Simulation summary

HgSiAsH (space group P3m1) was studied in rev-vdW-DF2, where its single-crystal elastic constant C33 equals 16.88 GPa, its single-crystal elastic constant C44 equals 3.00 GPa and its ν_VRH equals 0.259. Within DFT (PBEsol), BiCa4Te2Cl (space group I4/mmm) is found to have a single-crystal elastic constant C33 of 67.45 GPa, a single-crystal elastic constant C44 of 16.60 GPa, a ν_VRH of 0.242, an aggregate compressional wave velocity V_P of 3.825 km s⁻¹, a S-wave velocity of the polycrystalline material of 2.231 km s⁻¹ and an elastic-constant Debye temperature T_D of 236.1 K. Within DFT (PBEsol), Zr2GaSb3 (zirconium gallium antimonide) (space group P-4m2) is found to have a single-crystal elastic constant C33 of 197.9 GPa, a single-crystal elastic constant C44 of 66.39 GPa, a ν_VRH of 0.216, an aggregate compressional wave velocity V_P of 5.015 km s⁻¹, a S-wave velocity of the polycrystalline material of 3.017 km s⁻¹ and an elastic-constant Debye temperature T_D of 355.2 K. MoNi2Ga (space group P4/mmm) was studied in DFT (PBEsol), where its single-crystal elastic constant C33 equals 265.2 GPa, its single-crystal elastic constant C44 equals 138.2 GPa, its free-carrier plasma energy averaged over all directions equals 5.773 eV, its unscreened plasma energy in the basal plane equals 6.078 eV, its Drude plasma frequency for light polarized along c equals 5.107 eV and its bulk resistivity × MFP, directional mean equals 7.127 10⁻¹⁶ Ω m². LaPtSb (lanthanum platinum antimonide) (space group I41md) was studied in DFT (PBEsol), where its single-crystal elastic constant C33 equals 185.3 GPa, its single-crystal elastic constant C44 equals 12.30 GPa, its free-carrier plasma energy averaged over all directions equals 2.614 eV, its unscreened plasma energy in the basal plane equals 2.831 eV, its Drude plasma frequency for light polarized along c equals 2.113 eV and its bulk resistivity × MFP, directional mean equals 25.89 10⁻¹⁶ Ω m². Within DFT (PBEsol), La3O4I (space group P4/mmm) is found to have a single-crystal elastic constant C33 of 66.00 GPa, a single-crystal elastic constant C44 of 13.53 GPa, a ν_VRH of 0.285, an aggregate compressional wave velocity V_P of 3.940 km s⁻¹, a S-wave velocity of the polycrystalline material of 2.161 km s⁻¹ and an elastic-constant Debye temperature T_D of 263.1 K. Y3Sc3RhSi2 (yttrium scandium rhodium silicide) (space group P-62m) was studied in DFT (PBEsol), where its single-crystal elastic constant C33 equals 121.9 GPa, its single-crystal elastic constant C44 equals 62.78 GPa, its ν_VRH equals 0.276, its aggregate compressional wave velocity V_P equals 5.483 km s⁻¹, its S-wave velocity of the polycrystalline material equals 3.048 km s⁻¹ and its elastic-constant Debye temperature T_D equals 362.0 K. Within DFT (PBEsol), intermetallic Ti2In (space group P63/mmc) is found to have a single-crystal elastic constant C33 of 231.3 GPa, a single-crystal elastic constant C44 of 50.71 GPa, a ν_VRH of 0.300, an aggregate compressional wave velocity V_P of 5.364 km s⁻¹, a S-wave velocity of the polycrystalline material of 2.868 km s⁻¹ and an elastic-constant Debye temperature T_D of 364.8 K. Within DFT (PBEsol), intermetallic Ca2Ni (space group I4/mcm) is found to have a single-crystal elastic constant C33 of 55.27 GPa, a single-crystal elastic constant C44 of 13.82 GPa, a free-carrier plasma energy averaged over all directions of 3.208 eV, an unscreened plasma energy in the basal plane of 2.949 eV, a Drude plasma frequency for light polarized along c of 3.671 eV and a bulk resistivity × MFP, directional mean of 20.34 10⁻¹⁶ Ω m². Within HSE06 hybrid DFT, Y2NiAuC (yttrium nickel gold carbide) (space group P4/mmm) is found to have a single-crystal elastic constant C33 of 238.9 GPa, a single-crystal elastic constant C44 of 37.98 GPa, a ν_VRH of 0.317, an aggregate compressional wave velocity V_P of 4.687 km s⁻¹, a S-wave velocity of the polycrystalline material of 2.428 km s⁻¹ and an elastic-constant Debye temperature T_D of 307.5 K. Within DFT (PBEsol), intermetallic Mg3IrNi2In3 (space group P-62m) is found to have a single-crystal elastic constant C33 of 107.9 GPa, a single-crystal elastic constant C44 of 43.28 GPa, a ν_VRH of 0.311, an aggregate compressional wave velocity V_P of 4.311 km s⁻¹, a S-wave velocity of the polycrystalline material of 2.256 km s⁻¹ and an elastic-constant Debye temperature T_D of 293.2 K. TlNa2PO4 (space group I-42m) was studied in AM05, where its single-crystal elastic constant C33 equals 49.73 GPa, its single-crystal elastic constant C44 equals 7.94 GPa, its ν_VRH equals 0.374, its aggregate compressional wave velocity V_P equals 3.744 km s⁻¹, its S-wave velocity of the polycrystalline material equals 1.680 km s⁻¹ and its elastic-constant Debye temperature T_D equals 230.3 K. intermetallic Y3CuNi2 (space group P4/mmm) was studied in DFT (PBEsol), where its single-crystal elastic constant C33 equals 147.0 GPa, its single-crystal elastic constant C44 equals 35.03 GPa, its ν_VRH equals 0.313, its aggregate compressional wave velocity V_P equals 4.609 km s⁻¹, its S-wave velocity of the polycrystalline material equals 2.405 km s⁻¹ and its elastic-constant Debye temperature T_D equals 299.9 K. ZrHfAlC (zirconium hafnium aluminum carbide) (space group P-3m1) was studied in DFT (PBEsol), where its single-crystal elastic constant C33 equals 251.8 GPa, its single-crystal elastic constant C44 equals 101.4 GPa, its ν_VRH equals 0.198, its aggregate compressional wave velocity V_P equals 5.988 km s⁻¹, its S-wave velocity of the polycrystalline material equals 3.673 km s⁻¹ and its elastic-constant Debye temperature T_D equals 472.9 K. intermetallic Ca2Pd3Ag (space group R-3m) was studied in DFT (PBEsol), where its single-crystal elastic constant C33 equals 171.4 GPa, its single-crystal elastic constant C44 equals 35.29 GPa, its free-carrier plasma energy averaged over all directions equals 4.346 eV, its unscreened plasma energy in the basal plane equals 4.258 eV, its Drude plasma frequency for light polarized along c equals 4.519 eV and its bulk resistivity × MFP, directional mean equals 15.48 10⁻¹⁶ Ω m². CsSbCl6 (space group R-3) was studied in DFT-LDA, where its single-crystal elastic constant C33 equals 44.18 GPa, its single-crystal elastic constant C44 equals 6.45 GPa, its ν_VRH equals 0.297, its aggregate compressional wave velocity V_P equals 2.969 km s⁻¹, its S-wave velocity of the polycrystalline material equals 1.594 km s⁻¹ and its elastic-constant Debye temperature T_D equals 177.4 K.